Calculated properties

When Ac2ZrP2N6 (space group R-3m, rhombohedral) is calculated with r2SCAN, the ⟨V_Bader⟩(Ac) is 22.3 Å³, the ⟨V_Bader⟩(Zr) is 10.1 Å³, the ⟨V_Bader⟩(P) is 5.3 Å³ and the ⟨V_Bader⟩(N) is 15.0 Å³.
We ran r2SCAN on LaScPt2Sn2 (space group P-3m1, trigonal) and found that its optical dielectric constant (real part, 633 nm) is 5.1 and its imaginary part of the dielectric constant at a wavelength of 633 nm is 15.
When Ca(SH)Br (space group P63mc, hexagonal) is calculated with HSE06, the calculated VBM–CBM gap is 5.33 eV.
We ran r2SCAN on ZnMn4S8 (space group R-3m, rhombohedral) and found that its minimum Mn–S interatomic distance is 2.36 Å and its minimum Zn–S interatomic distance is 2.46 Å.
When ZnGa3Sb4 (space group I-42m, tetragonal) is calculated with r²SCAN+rVV10, the plasma frequency ω_p is 3.70 eV, the r.m.s. Fermi speed is 7.15 ×10⁵ m/s, the product of electrical resistivity ρ and carrier mean free path λ is 26.7 ×10⁻¹⁶ Ω m², the lowest plasma frequency ω_p is 3.67 eV, the largest principal plasma frequency is 3.72 eV and the resistivity–mean free path product along the best axis is 26.3 ×10⁻¹⁶ Ω m².
When CaCu8In3 (space group R3m, rhombohedral) is calculated with r2SCAN, the EFG tensor eigenvalue V_zz for Ca is -0.73 ×10²¹ V/m², the (V_xx − V_yy)/V_zz at the Ca site is 0.00, the absolute value of eQV_zz/h at the calcium nucleus is 0.716 MHz and the highest nuclear quadrupole resonance frequency of calcium is 0.154 MHz.
When Sc2GaVO6 (space group R3, rhombohedral) is calculated with r²SCAN+U, the DOS effective mass m_d* of the conduction band is 15 m0, the effective DOS N_c (T = 300 K) is 1.5e+21 cm⁻³, the energy offset of the next same-spin conduction band is 0.93 eV, the hole effective mass is 21 m0, the m_h* (DOS) is 19 m0 and the effective valence band density of states (300 K) is 2.1e+21 cm⁻³.
When Ti6Fe5Rh (space group Cmmm, orthorhombic) is calculated with r2SCAN, the ρλ along the worst axis is 16.2 ×10⁻¹⁶ Ω m² and the transport spin polarisation is 52 %.
We ran r²SCAN+SOC on Ca2ZnMoO6 (space group R3) and found that its r2SCAN E_g w/ SOC is 2.78 eV.
When chalcopyrite ZnSiSb2 is calculated with r²SCAN+rVV10, the bulk modulus B is 59.7 GPa.
When MnRhIrPt (space group Pmmm) is calculated with r2SCAN, the plasma frequency ω_p is 4.82 eV, the r.m.s. Fermi speed is 4.38 ×10⁵ m/s, the product of electrical resistivity ρ and carrier mean free path λ is 10.2 ×10⁻¹⁶ Ω m², the lowest plasma frequency ω_p is 4.62 eV, the largest principal plasma frequency is 4.96 eV and the resistivity–mean free path product along the best axis is 9.77 ×10⁻¹⁶ Ω m².
We ran r2SCAN on Sc2PtAu (space group Amm2) and found that its minimum Sc–Pt interatomic distance is 2.73 Å and its minimum Sc–Au interatomic distance is 2.77 Å.
We ran r²SCAN shifted to the HSE06 gap+SOC on Tl2U3O8(IO3)4 (space group P-1, triclinic) and found that its n(589 nm, E ⊥ ab) is 1.95, its refractive index at 589 nm for light polarized at 28° to a is 2.08 and its refractive index n at 30° from [010] (λ = 589 nm) is 2.10.
We ran r²SCAN+rVV10 on indium selenoiodide (space group P3m1, trigonal) and found that its EFG tensor eigenvalue V_zz for I is 2.81 ×10²¹ V/m², its (V_xx − V_yy)/V_zz at the I site is 0.00, its absolute value of eQV_zz/h at the iodine nucleus is 46.8 MHz and its highest nuclear quadrupole resonance frequency of iodine is 14.0 MHz.
When the 99Ru Mössbauer spectrum of Nb6FeRu (space group I4/mmm) is calculated with r2SCAN, the isomer shift (IS) at the Ru site relative to Ru metal is 0.18 mm/s, the quadrupole coupling eQV_zz at the Ru site is -0.61 mm/s, the EFG tensor eigenvalue V_zz for Ru is -7.85 ×10²¹ V/m² and the (V_xx − V_yy)/V_zz at the Ru site is 0.00.
We ran r2SCAN on Hf2Cu2Zn (space group P4/mbm, tetragonal) and found that its 450 nm reflectance is 50 %, its 550 nm reflectance is 51 %, its 633 nm reflectance is 56 % and its 650 nm reflectance is 57 %.
We ran r2SCAN on La4AmN5 (space group I4, tetragonal) and found that its minimum Am–N interatomic distance is 2.30 Å and its minimum La–N interatomic distance is 2.52 Å.
When CdMn2SnO6 (space group R3, rhombohedral) is calculated with r²SCAN+U, the electron effective mass m* is 1.50 m0.
We ran r²SCAN+rVV10 on Cs3Y2NpTe6 (space group C2/m, monoclinic) and found that its spacing between the uppermost valence band and the next one of like spin is 0.15 eV.
When LaRu2PdGa4 (space group R-3m, rhombohedral) is calculated with r2SCAN, the ratio of absorption cross-section to particle volume for a small sphere suspended in water at wavelengths of 400 to 700 nm is 18 μm²/μm³ and the ratio of absorption cross-section to particle volume for a small sphere suspended in water at wavelengths of 700 to 1350 nm is 6.2 μm²/μm³.
We ran r²SCAN+rVV10 on Pd2SnO6 (space group C2/m, monoclinic) and found that its per-atom electron population of the occupied O(2p) states is 4.8 and its VBM-referenced center of mass of the occupied O 2p partial DOS is -3.02 eV.
When Cu2Ge3O8 (space group C2/m) is calculated with r2SCAN, the hole effective mass at 38° from the a axis is 2.3 m0, the m_h* along b is 14 m0 and the effective hole mass along a direction tilted 38° from the normal to the a–b plane is 29 m0.
When Mn2TaAl (space group P4/mmm, tetragonal) is calculated with r2SCAN, the interband ε_2 at 3 eV is 17 and the interband ε_2 at 5 eV is 10.
When Na3Ni2RuO6 (space group C2/m, monoclinic) is calculated with r²SCAN+U, the dE_g/dP is -10.6 meV/GPa, the calculated slope of E_g versus the natural logarithm of volume is 1.28 eV, the calculated direct band gap deformation potential ∂E_g,dir/∂ln V is 1.06 eV, the logarithmic volume derivative of the magnetic moment is 0.21 and the bulk modulus B is 121 GPa.